DFT results

Calculations on CoNi5 (space group Cmmm) with r2SCAN yield a density of electronic states g(E) within roughly 0.2 eV on either side of the Fermi level of 1.061 states/eV per atom, a spin polarization ratio near the Fermi energy of -73.05 % and a largest local spin magnetic moment μ_spin of 1.935 Bohr magnetons.
Calculations on IrCu4Ag (space group P3m1, No. 156) with HISS yield a calculated electronic band gap of 0.0 eV.
With r2SCAN, we obtain for Co2N (space group Pbcn) a formation enthalpy of 0.2 eV per atom.
With PBEsol, we obtain for Pd3S (space group Cmcm, No. 63) (+2% biaxial strain in the (010) plane, other dimensions held) a density of electronic states g(E) within roughly 0.2 eV on either side of the Fermi level of 0.416 states/eV per atom, a strain energy of 11.10 meV atom⁻¹ and an avg. in-plane stress (+ = tension) of 5.521 GPa.
Calculations on Hg3CdSe2Te2 (space group R3m) with r2SCAN yield a formation enthalpy of -0.3 eV per atom.
Calculations on chalcopyrite-type ZnSnSb2 with HSE06 yield a lattice constant a of 6.325 angstrom, a lattice constant c of 12.68 angstrom, a ρ_calc of 5.599 g cm⁻³, a mean nearest-neighbour (NN) spacing of 2.703 angstrom, a distance from tin to the closest atom in its first coordination shell of 2.825 angstrom and a longest Sn bond length in the first coordination shell of 2.825 angstrom. As measured, ZnSnSb2 (I-42d) has a = 6.28, c = 12.56 Å (chalcopyrite) and a density of 5.752 g/cm³ (chalcopyrite, X-ray).
With HSE06, we obtain for RbLiZrF6 (space group P312, No. 149) a calculated smallest direct gap of 9.419 eV.
With PBEsol, we obtain for In3Al2P5 (space group C2/m, No. 12) (-1.2% biaxial strain in the (001) plane) a density of electronic states g(E) within roughly 0.2 eV on either side of the Fermi level of 0.412 states/eV per atom, a strain energy of 2.642 meV atom⁻¹ and an avg. in-plane stress (+ = tension) of -1.961 GPa.
Calculations on VFe4AlSi2 (space group R-3m, No. 166) (R-3m order with 50% unlike pairs) with MACE-MPA-0 (machine-learned potential) yield a Debye temperature Θ_D from the average sound velocity of 649.6 K.
Calculations on Li2CuAsS4 (space group Pc, No. 7) with PBEsol yield a conduction-band effective mass of 0.87 m0.
With r2SCAN, we obtain for BTe3O3F15 (space group P6_3/m, No. 176) (-1.5% biaxial strain in the (0001) plane) a calculated smallest direct gap of 5.298 eV.
With PBEsol, we obtain for VRu7 (space group Fm-3m) (on the lattice of VNi7) a v_L (polycrystal) of 9.325 km/s, a polycrystalline shear wave velocity of 4.815 km/s and a Debye temperature Θ_D from the average sound velocity of 731.4 K.
With PBEsol, we obtain for Ti2Co (space group Fd-3m, No. 227) an atomic volume of 14 Å³ per atom.
With SG4, we obtain for HfScCu2Si2 (space group P2_1/m, No. 11) (-1.2% biaxial strain in the (100) plane) a density of electronic states g(E) within roughly 0.4 eV on either side of the Fermi level of 0.447 states/eV per atom.
With r2SCAN, we obtain for Ca2Ir4GaSi3 (space group P-4m2, No. 115) a ρ_calc of 9.812 g cm⁻³, a mean nearest-neighbour (NN) spacing of 2.558 angstrom, a lattice constant a of 4.127 angstrom, a lattice constant c of 9.968 angstrom and a mean distance d_avg of the 4 nearest atoms from the Ga site of 2.467 angstrom.
With PBEsol, we obtain for Hf3V5Zn2 (space group Amm2) an atomic volume of 16 Å³ per atom.